Crystal	Space group	System	Method	Remark	Hole mass (harmonic mean over directions) [m_e]
ZrSiC₂	Cm, #8	P = 6 GPa	DFT-PBE	doubtful: the gap is so narrow that the bands may be inverted	1.663
Li2FCl	P4/mmm	-	DFT-PBEsol	doubtful	0.933